DFT results

According to r²SCAN, the polar o-phase of HfO$_{2}$ (Pca2_1) with Sn substituting 3.12% of the cations and 3.12% of the O sites left vacant without charge compensation (stress-free, one Hf$_{31}$SnO$_{62}$ SQS, monodomain, 1 = long axis, 3 = polarization direction with fluorite as the nonpolar reference) (remark: not checked against measurements) has a piezoelectric constant d33 of -1.2 pm/V, a piezoelectric constant d31 of -4.1 pm/V, a piezoelectric constant d32 of -2.4 pm/V, a piezoelectric constant d15 of -3.6 pm/V, a piezoelectric constant d24 of 6.2 pm/V and a piezoelectric constant d33,f of a clamped film (along c) of -3.04 pm/V.
At the r2SCAN ΔSCF on r2SCAN+rVV10 geometries level, an F atom (in FN; bonded to N) of reacted NF3 (split into FN (on Cu) and 2 × F (on Cu)) on clean Cu(111) surface (at a coverage of 1.14/nm²) (remark: its lab check passed, but had no case like this; other products may be lower) shows a core-level F 1s binding energy (from the Fermi level, calibrated to one measured line) of 684.16 eV.